Ag₃Zn in P6₃/mmc, hexagonal, Cu_Zn center, 16.7% Cu doping; r2SCAN (remark: doubtful); density of states within about 0.4 eV of the Fermi energy: 0.252 states/eV per atom